DFT results

Formula  Case  Functional  Remark  Result
interfacial tellurium impurity on silicon lattice sites, TiSi(010) on Si(110)  0.8×10¹⁴ atoms/cm²  r²SCAN  the contact is strongly strained; an idealized interface; this method failed its lab check  segregation energy relative to bulk silicon -2.56 eV; segregation energy from bulk TiSi -2.87 eV
Sb replacing As or P at the interface of In0.5Ga0.5P grown on GaAs(001)  1.56×10¹⁴ atoms/cm²  r²SCAN  -  segregation energy from bulk GaAs 0.00 eV; segregation energy from bulk In0.5Ga0.5P -0.14 eV; impurity energy difference (In0.5Ga0.5P bulk minus GaAs bulk) 0.13 eV; shift in band alignment of In0.5Ga0.5P with respect to GaAs 0.00 eV
gallium impurity on the Si site at the C49 TiSi2(131)/Si(111) interface  1.3×10¹⁴ atoms/cm²  HSE  an idealized interface; the same calculation in r2SCAN failed its lab check  segregation energy relative to bulk silicon -1.06 eV; difference in dopant formation energy, interface minus bulk C49-TiSi2 -0.16 eV; partition energy, bulk C49-TiSi2 minus bulk Si -0.90 eV; n-SBH shift relative to the undoped interface -0.03 eV
H as an interstitial at the interface of NiSi(100) on Si(111)  0.65×10¹⁴ per cm²  r²SCAN  the contact is strongly strained; an idealized interface; this method failed its lab check  segregation energy relative to bulk silicon -1.28 eV; segregation energy from bulk NiSi -0.54 eV
interfacial Pt_W in WSi2(110)/Si(001)  1.12×10¹⁴ atoms/cm²  r²SCAN  another sort of site lies lower; an idealized interface; this method failed its lab check  segregation energy from bulk WSi2 -2.57 eV; n-SBH shift relative to the undoped interface 0.03 eV
interstitial oxygen at the interface of Si0.5Ge0.5 grown on (001)-oriented silicon  1.69×10¹⁴ atoms/cm²  HSE  the alloy is an ordered stand-in  segregation energy relative to bulk silicon -0.09 eV; segregation energy from bulk Si0.5Ge0.5 0.03 eV; dopant energy difference (Si0.5Ge0.5 interior minus Si interior) -0.11 eV; band line-up shift (Si0.5Ge0.5 minus Si) 0.07 eV
Te in place of As or P at the interface of In0.5Ga0.5P on GaAs(001)  1.56×10¹⁴ per cm²  HSE  -  segregation energy from bulk GaAs 0.01 eV; segregation energy from bulk In0.5Ga0.5P 0.00 eV; impurity energy difference (In0.5Ga0.5P bulk minus GaAs bulk) 0.02 eV
Te_As at the In0.5Al0.5As/In0.5Ga0.5As(001) interface  0.72×10¹⁴ atoms/cm²  r²SCAN  -  segregation energy from bulk In0.5Ga0.5As 0.07 eV; segregation energy from bulk In0.5Al0.5As -0.26 eV
interfacial gallium impurity on silicon lattice sites, TiSi(001) on Si(111)  1.95×10¹⁴ atoms/cm²  HSE  the contact is strongly strained; an idealized interface; the same calculation in r2SCAN failed its lab check  segregation energy relative to bulk silicon -1.04 eV; segregation energy from bulk TiSi -0.54 eV; dopant energy difference (TiSi interior minus Si interior) -0.50 eV
interfacial Nb_Ti in TiSi(111)/Si(001)  0.56×10¹⁴ atoms/cm²  r²SCAN  an idealized interface; this method failed its lab check  segregation energy from bulk TiSi -0.09 eV; n-SBH shift relative to the undoped interface -0.01 eV
substitutional As on Ge or Si sites at the Si0.5Ge0.5/Si(001) interface  1.69×10¹⁴ atoms/cm²  HSE  the alloy is an ordered stand-in  segregation energy relative to bulk silicon 0.00 eV; segregation energy from bulk Si0.5Ge0.5 -0.07 eV; dopant energy difference (Si0.5Ge0.5 interior minus Si interior) 0.07 eV
substitutional Zn on Ge or Si sites at the Si0.5Ge0.5/Si(111) interface  1.95×10¹⁴ atoms/cm²  r²SCAN  the alloy is an ordered stand-in  segregation energy relative to bulk silicon -0.45 eV; segregation energy from bulk Si0.5Ge0.5 0.05 eV; dopant energy difference (Si0.5Ge0.5 interior minus Si interior) -0.50 eV
Sb substituting for Si at the SiO2/4H-SiC(0001) interface  1.74×10¹⁴ atoms/cm²  HSE  an idealized interface; this method failed its lab check  energy change on moving the dopant from bulk 4H-SiC to the interface -0.96 eV
SiO2/Si(001) interface with C substituted for Si, modeled with a dimer  1.69×10¹⁴ atoms/cm²  r²SCAN  an idealized interface; this method failed its lab check  segregation energy relative to bulk silicon -0.87 eV; electron potential energy step due to the dopant, SiO2 side minus Si side 0.00 eV
Se_As at the In0.25Ga0.75As/GaAs(001) interface  1.56×10¹⁴ atoms/cm²  r²SCAN  -  segregation energy from bulk GaAs -0.12 eV; segregation energy from bulk In0.25Ga0.75As 0.05 eV; impurity energy difference (In0.25Ga0.75As bulk minus GaAs bulk) -0.17 eV
interfacial Pt_Ti in TiSi(101)/Si(001)  1.69×10¹⁴ atoms/cm²  r²SCAN  another sort of site lies lower; a lone dopant may differ; an idealized interface; this method failed its lab check  segregation energy from bulk TiSi -0.12 eV; n-SBH shift relative to the undoped interface 0.00 eV